DFT results

Task: estimate the PBEsol result for wz-ZnO:Li,Y with 8.33% Li and 8.33% Y as percentages of all cation sites (zero stress, one Zn₄₀Li₄Y₄O₄₈ special quasirandom structure (SQS)) (remark: not checked against measurements).
Answer: electromechanical coupling coefficient k_t² 11.7 %

Q: What does PBEsol ΔSCF on r2SCAN geometries give for Sn on Si's site next to Te on Si's site in diamond cubic Si [Fd-3m] (charge 0, atom: Si with 3 Si at 2.33 to 2.34 Å and 1 Te at 2.63 Å, 2.6 Å from the defect) (remark: such values missed their lab check; one k-point can split like atoms by about 0.3 eV; the frozen core may make Si's shifts 10 to 20% too large; less sure, as charge may have moved towards the hole)?
A: The ΔBE(Si 2p) vs. defect-free bulk is 0.27 eV.